DFT (PBEsol) gives perovskite BaTiO3 with 1 Sc_Ti and 1 Nb_Ti substitutions in 8 formula units (lowest-energy configuration found, zero stress, space group Cm, pseudocubic axes with a ≤ b ≤ c) (remark: not checked against measurements; the cell is polar, so this may be a frozen ferroelectric's response; includes local shifts around the defects) an ionic polarization P_ion (nominal charges) of 19.2 μC/cm2.